Calculated properties

We ran PBEsol+U+SOC on orthorhombic europium dihydride(010) (space group Pnma) (5.4 Å thick film) and found that its IP is 2.32 eV.
When rhombohedral La₄N₂O(112̄0) (space group R3̄m) (5.4 Å thick film) is calculated with DFT-PBEsol, the work function is 2.47 eV.
When a neutral Al vacancy (V_Al) (site 1 of 2) in tetragonal Al₄Co₅Mn (space group P4/mmm) (supercell of 40 atoms) is calculated with PBEsol+DMFT, the long-time d-shell moment in the paramagnet (maximum over sites) is 3.449 μ_B and the maximum equal-time d-shell moment is 3.635 μ_B.
We ran DFT-PBEsol on cubic CrNb (space group Pm3̄m) and found that its DOS within ~0.2 eV of EF is 0.812 states/eV per atom, its average band velocity magnitude at EF is 5.752 10⁵ m/s, its G_Hill is 64.37 GPa, its Hill-averaged Young's modulus is 176.1 GPa, its elastic stiffness c11 is 384.0 GPa and its elastic stiffness c12 is 141.9 GPa.
We ran HLE17 on triclinic Au₂Bi₂Ge(110) (space group P1̄) (7.7 Å thick film) and found that its DOS within ~0.2 eV of EF is 0.385 states/eV per atom.
When hexagonal InN₂Ti₄Zn (space group P6̄m2) is calculated with r²SCAN+D3(BJ)-ATM, the DOS within ~0.4 eV of EF is 0.440 states/eV per atom.
When neutral interstitial Ni (Niᵢ) in hexagonal CaCu₄Ni (space group P6̄m2) (supercell of 36 atoms) is calculated with DFT-r2SCAN, the DOS within ~0.4 eV of EF is 0.382 states/eV per atom.
We ran DFT-r2SCAN on Pb substituting for In (Pb_In) (next to 8 In and 4 Y) in tetragonal In₆ScY (space group P4/mmm) (1 in every 24 substituted) and found that its DOS within ~0.4 eV of EF is 0.405 states/eV per atom.
When cubic BaGePd(001) (space group P2₁3) (10.1 Å thick film) is calculated with DFT-r2SCAN, the DOS within ~0.2 eV of EF is 0.620 states/eV per atom.
We ran DFT-PBEsol on Cu substituting for Ni (Cu_Ni) in B20 nickel monosilicide (1 in every 16 substituted) (remark: doubtful: the average over energy may be far from the value at the Fermi level itself, and can even change the other way) and found that its DOS within ~0.4 eV of EF is 0.381 states/eV per atom.
When tetragonal BaInP(110) (space group P4/nmm) (9.6 Å thick film) is calculated with HSEsol+SOC (remark: doubtful: it includes the strain energy of another functional's geometry), the γ_surf is 0.32 J/m².
When monoclinic Ge₂NiPtSi₂Zr₄ (space group Cm) is calculated with DFT-PBEsol, the bulk elastic modulus is 165 GPa.
We ran HISS+SOC on a two-dimensional structure of trigonal Ag₂Cl₆Hf (space group P3̄1m) (2-layer) and found that its IP is 8.50 eV.
When a neutral P vacancy (V_P) (site 2 of 3) in monoclinic Al₂As₅Ga₆P₃ (space group Pm) (32-atom supercell, elemental reference states) is calculated with SCAN+rVV10 (remark: doubtful: it includes the strain energy of another functional's geometry), the formation energy E_f is 3.76 eV.
When the (110) surface of Nb5S2 (space group I4/mmm) (11.8 Å film) is calculated with DFT-HSE06, the computed band gap Eg is 0.00 eV.
We ran r²SCAN+D3(BJ) on a neutral O vacancy (V_O) (site 4 of 4) in monoclinic IO₂ (space group P2₁/c) (supercell of 24 atoms) and found that its mean radial shift ⟨Δr⟩ of the defect's first neighbours (negative if inward) is -0.170 Å and its largest displacement magnitude among host-lattice atoms is 0.175 Å.
We ran r²SCAN+rVV10 on Hf2PtSe4TeS (space group Cm) and found that its atomic volume is 24.3 Å3/atom.
When a neutral Au vacancy (V_Au) (next to 12 Au) in cubic Au₇Ni (space group Fm3̄m) (supercell of 32 atoms) is calculated with DFT-r2SCAN, the mean radial shift ⟨Δr⟩ of the defect's first neighbours (negative if inward) is -0.061 Å and the largest displacement magnitude among host-lattice atoms is 0.061 Å.
We ran DFT-HSE06 on Zn substituting for Au in Y6AuAg5 (space group P2/m) (1 in 4) and found that its substitutional energy is 1.05 eV.
We ran HISS on orthorhombic AuCa₄Ga₃ (space group Pmm2) and found that its DOS within ~0.4 eV of EF is 0.492 states/eV per atom.
We ran TASK on a neutral Li interstitial defect (Liᵢ) in orthorhombic Hf₂NbO₈Ti (space group Cmmm) (supercell of 24 atoms) and found that its net spin magnetisation per cell is 3 μ_B and its largest on-site spin moment is 0.893 μ_B.
When monoclinic Cs₂Hg₂SnTe₄(010) (space group C2/m) (7.0 Å thick film) is calculated with DFT-HSE06, the IP is 4.00 eV.
We ran AM05 on monoclinic Cs₂K₂O₄Os (space group C2/m) (remark: doubtful: it includes the strain energy of another functional's geometry) and found that its E_form is -1.33 eV atom⁻¹.
When a neutral Zn interstitial in CsCdZn3As3 (space group Pmm2) (32-atom cell) is calculated with PBEsol+D3, the computed ε(lowest unoccupied) − ε(highest occupied) is 0.000 eV.